crystal, space group, method, remark, highest phonon wavenumber at q = 0 (without LO–TO splitting) [cm-1]
FeInBaF₆, No. 156, HSE06 hybrid DFT, without LO-TO splitting, 514